RuB [P-6m2], +0.8% uniaxial strain along [11-20] | PET-OMAD-S (machine-learned potential) | volume 9.9 Å³/atom
NaBaHgBi [F-43m] | HSE | formation energy -0.71 eV/atom
FePd$_6$Ir [P4/mmm] | PBEsol+DMFT | largest lasting moment of a d shell in the paramagnet 2.962 μB | largest instantaneous moment of a d shell 3.072 μB
Cu$_2$CdSiSe$_2$Te$_2$ [C2], -1% [001] uniaxial strain | HSE | lattice constant a 12.80 Å | lattice constant b 5.983 Å | lattice constant c 5.886 Å | density 5.588 g/cm³ | mean distance to the nearest neighbour 2.443 Å | shortest distance from Te to its first shell of neighbours 2.523 Å
Ba$_2$Mg$_4$GaSn$_3$ [P-4m2], +1.5% [001] uniaxial strain | r²SCAN+rVV10 | density of states within about 0.2 eV of the Fermi level 0.344 states/eV per atom
ZrNiBi [Cmcm] | rev-vdW-DF2 | volume 21.8 Å³/atom
Cd2Zn3S4Te [R3m] | PET-OMAD-S (machine-learned potential) | bulk modulus 60 GPa
Cs3F6Tb [Fm-3m, no. 225] | B1WC | computed band gap 4.08 eV